DFT results

| Formula | Space group | Case | Method | Remark | ω_max(Γ) [cm-1] |
|---|---|---|---|---|---|
| NiAs-type titanium monosulfide | - | under +3% shear between [11-20] and [1-100] | HSE06 | without LO-TO splitting | 355 |
| cubic PtCo3N | Pm-3m | -1% biaxial strain parallel to (001) | PBEsol | without LO-TO splitting | 611 |
| tetragonal GaRh2CaGe | I4mm | - | PBEsol | without LO-TO splitting | 272 |
| CaAgSCl | R-3m | - | r2SCAN+D3(BJ) | without LO-TO splitting | 306 |
| BaScHg2Al2 | P-3m1 | - | r2SCAN | without LO-TO splitting | 273 |
| rhombohedral Mg3Be4Se2Te5 | R3m | - | PBEsol | without LO-TO splitting | 530 |
| InNi2Ga | P4/mmm | - | HSE06 | without LO-TO splitting | 203 |
| HfPd3Zn2 | P4/mmm | - | PBEsol | without LO-TO splitting | 197 |